DFT results

We ran r2SCAN+D3(BJ) on Sn5ZnO6 (space group Pmm2) (+1% uniaxial strain along [010]) and found that its me* is 0.41 m_e.

We ran r²SCAN on Ba3ZrPb2O9 (space group P-3m1) and found that its me* is 0.24 m_e.